With r2SCAN meta-GGA, we obtain for La4RuZn (F-43m) (remark: metallic, and in good metals electrons carry most of the heat) a bulk over shear modulus of 3.75, a longitudinal sound speed of 3.05 km/s, a transverse sound speed of 1.35 km/s, a mean sound speed of 1.53 km/s, a Debye temperature of 149 K and a minimum lattice thermal conductivity of 0.34 W/(m K).